First-principles data

BSeCl (P63mc), temperature: 300, grain: 20; r²SCAN+rVV10; c-axis phonon thermal conductivity κph at T = 300 K (Boltzmann transport equation, r²SCAN meta-GGA) 1.61 W/mK
Be₂PdS₃ (P4̄m2, No. 115), temperature: 300; r2SCAN; c-axis phonon thermal conductivity κph at T = 300 K (Boltzmann transport equation, r²SCAN meta-GGA) 14.48 W/mK
CaPo (Fm-3m), temperature: 300; r2SCAN; c-axis phonon thermal conductivity κph at T = 300 K (Boltzmann transport equation, r²SCAN meta-GGA) 7.99 W/mK
CsMg₃GeBi (P4/nmm, No. 129), temperature: 300; r2SCAN; c-axis phonon thermal conductivity κph at T = 300 K (Boltzmann transport equation, r²SCAN meta-GGA) 0.72 W/mK
Mg2HgZnSb4 (P21), temperature: 300; r2SCAN; c-axis phonon thermal conductivity κph at T = 300 K (Boltzmann transport equation, r²SCAN meta-GGA) 0.61 W/mK
SiBCP (P3m1, No. 156), temperature: 300, grain: 20; r2SCAN; c-axis phonon thermal conductivity κph at T = 300 K (Boltzmann transport equation, r²SCAN meta-GGA) 312.11 W/mK
ZnGaON (R3m), temperature: 300; r2SCAN; c-axis phonon thermal conductivity κph at T = 300 K (Boltzmann transport equation, r²SCAN meta-GGA) 54.56 W/mK
NaAlBiSb₃ (Pnma, No. 62), temperature: 300; r²SCAN+rVV10; c-axis phonon thermal conductivity κph at T = 300 K (Boltzmann transport equation, r²SCAN meta-GGA) 0.49 W/mK
BaAgScTe₃ (Cmcm, No. 63), temperature: 300; r2SCAN; c-axis phonon thermal conductivity κph at T = 300 K (Boltzmann transport equation, r²SCAN meta-GGA) 0.86 W/mK
Al₆WO₁₂ (R3̄, No. 148), temperature: 300; r2SCAN; c-axis phonon thermal conductivity κph at T = 300 K (Boltzmann transport equation, r²SCAN meta-GGA) 14.40 W/mK
CeThON2 (P3m1), temperature: 300; r2SCAN; c-axis phonon thermal conductivity κph at T = 300 K (Boltzmann transport equation, r²SCAN meta-GGA) 4.21 W/mK
MgBeSe₂ (I4̄2d, No. 122), temperature: 300; r²SCAN+rVV10; c-axis phonon thermal conductivity κph at T = 300 K (Boltzmann transport equation, r²SCAN meta-GGA) 16.99 W/mK
Zn₂SnGeP₄ (I4̄, No. 82), temperature: 300; r²SCAN+rVV10; c-axis phonon thermal conductivity κph at T = 300 K (Boltzmann transport equation, r²SCAN meta-GGA) 33.84 W/mK
Zr₂(BO₄)(PO₄) (I4̄m2, No. 119), temperature: 300; r2SCAN; c-axis phonon thermal conductivity κph at T = 300 K (Boltzmann transport equation, r²SCAN meta-GGA) 19.11 W/mK
Y₄C₃ (I4̄3d, No. 220), temperature: 300; r2SCAN; c-axis phonon thermal conductivity κph at T = 300 K (Boltzmann transport equation, r²SCAN meta-GGA) 3.89 W/mK
wurtzite CdSe (P63mc), temperature: 300; r2SCAN; c-axis phonon thermal conductivity κph at T = 300 K (Boltzmann transport equation, r²SCAN meta-GGA) 7.29 W/mK; vs observed: thermal conductivity = 6.9 W/(m K) (hexagonal, single crystal, along c)
PtGe2O6 (P-31m), temperature: 300; r2SCAN; c-axis phonon thermal conductivity κph at T = 300 K (Boltzmann transport equation, r²SCAN meta-GGA) 51.31 W/mK; increase in κL from natural abundance to isotopically pure at 300 K in r2SCAN 3.4 %
Tl2CuCdScTe4 (P3m1), temperature: 300; r2SCAN; c-axis phonon thermal conductivity κph at T = 300 K (Boltzmann transport equation, r²SCAN meta-GGA) 0.25 W/mK
CaSn(BO₃)₂ (R3̄, No. 148), temperature: 300; r2SCAN; c-axis phonon thermal conductivity κph at T = 300 K (Boltzmann transport equation, r²SCAN meta-GGA) 7.43 W/mK
HgAl₂GeSb₄ (I4̄2m, No. 121), temperature: 300; r2SCAN; c-axis phonon thermal conductivity κph at T = 300 K (Boltzmann transport equation, r²SCAN meta-GGA) 4.17 W/mK
Cs3VTe3S (Pnma), temperature: 300; r²SCAN+rVV10; c-axis phonon thermal conductivity κph at T = 300 K (Boltzmann transport equation, r²SCAN meta-GGA) 0.28 W/mK
La₂SnS₅ (Pbam, No. 55), temperature: 300; r2SCAN; c-axis phonon thermal conductivity κph at T = 300 K (Boltzmann transport equation, r²SCAN meta-GGA) 3.43 W/mK
α-sodium aluminum dioxide, temperature: 300, grain: 20; r2SCAN; c-axis phonon thermal conductivity κph at T = 300 K (Boltzmann transport equation, r²SCAN meta-GGA) 13.26 W/mK
Pt₂HfO₆ (P4₂/mnm, No. 136), temperature: 300; r2SCAN; c-axis phonon thermal conductivity κph at T = 300 K (Boltzmann transport equation, r²SCAN meta-GGA) 20.59 W/mK